Simulation summary

At the MS1 level, BaSrY2F10 (C2/m) (remark: doubtful: it includes the strain energy of another functional's geometry) shows a mixing enthalpy with respect to Immm SrYF5 and Immm BaYF5 of -7.100 meV atom⁻¹.